Computed values

Within hybrid DFT (HSE06), B3 BeTe is found to have a formation energy of -0.50 eV per atom.

NaB2O2N in Fmm2, No. 42 was studied in r2SCAN+rVV10, where its volume equals 10.0 Å³ per atom.

ThNI in R-3m, No. 166 was studied in r2SCAN+rVV10, where its density equals 7.83 g/cm³, its energy above competing phases equals 100 meV/atom and its cohesive energy equals 6.16 eV/atom.

Sr2TiGeO6 in Fm-3m, No. 225 was studied in DFT (r2SCAN), where its volume equals 11.4 Å³ per atom.

PH3 adsorbed at the Zn site of MgO(001) was studied in VASP (PBE-D3), where its binding energy equals 0.219 eV.

Within DFT (r2SCAN), I-Cu2WS4 in I-42m is found to have a net magnetic moment of 0.00 μB per atom.

Within VASP (RPBE), platinum on the (111) face of iridium (temperature 40 °C, pressure 10000 Pa) (remark: counted from water less hydrogen) is found to have an energy of adsorbed O of 1.87 eV.

Within VASP (PBEsol), Si:B (N_B = 10^20.02 cm⁻³, T_growth = 900 °C) (remark: an upper limit) is found to have a log10 of the compensating charge per cm³ of 12.

Within DFT (r2SCAN), AlWReO8 (aluminum tungsten rhenium oxide) in P2_1/m, No. 11 is found to have a density of 5.47 g/cm³ and a cohesive energy of 6.08 eV/atom.

Within r2SCAN+rVV10, the (0001) surface plane of Sr-Cu-Bi compound SrCuBi in P6_3/mmc, No. 194 is found to have a surface energy of 0.98 J/m².

Within DFT (r2SCAN), the (21-31) surface plane of ZrNiAl-type HfRuP is found to have a surface energy of 2.00 J/m².

Within RPBE, the (11-21) surface plane of Y-Ir-Pt-Sn compound Y3IrPt2Sn3 in P-62m, No. 189 is found to have an adsorption energy of C by RPBE of 2.56 eV.

La4AsO4I in Cmmm, No. 65 was studied in hybrid DFT (HSE06), where its theoretical least direct gap equals 2.45 eV.

Within DFT (r2SCAN), Ni2Pd2Bi3Sb (nickel palladium bismuth antimonide) in Pmm2, No. 25 is found to have a density of 10.94 g/cm³, an energy above competing phases of 45 meV/atom, a cohesive energy of 3.54 eV/atom and a states at Fermi level of 0.47 per eV per atom.

Within HSE06+D3, ThNBr in P4/nmm, No. 129 is found to have a formation energy of -2.19 eV per atom.

Within r2SCAN+rVV10, Mg2BeCl6 in P-31m is found to have a volume of 20.6 Å³ per atom.

Na3Sc2O4F in R-3m, No. 166 was studied in GW (G0W0@r2SCAN), where its theoretical band gap equals 7.11 eV.

the Ti-Cu-Ga compound Ti2CuGa5 in P4/mmm, No. 123 was studied in DFT (r2SCAN), where its net magnetic moment equals 0.00 μB per atom.

Li3MgTcO6 (lithium magnesium technetium oxide) in C2, No. 5 was studied in r2SCAN+rVV10, where its density equals 3.90 g/cm³, its energy above competing phases equals 91 meV/atom and its cohesive energy equals 4.82 eV/atom.

Mg3V2O8 (magnesium vanadium oxide) in R-3m, No. 166 was studied in DFT (r2SCAN), where its volume equals 10.9 Å³ per atom.

Within r2SCAN+rVV10, BiZnO2Cl in P2_1/m, No. 11 is found to have a formation energy of -1.49 eV per atom.

RbGeI3 in Cc, No. 9 was studied in r2SCAN+rVV10, where its net magnetic moment equals 0.00 μB per atom.

InTiAsO6 in P-31c, No. 163 was studied in DFT (r2SCAN), where its density equals 5.68 g/cm³, its energy above competing phases equals 29 meV/atom and its cohesive energy equals 5.14 eV/atom.

Na3TaCl2F6 in P2_1, No. 4 was studied in r2SCAN+rVV10, where its volume equals 17.0 Å³ per atom.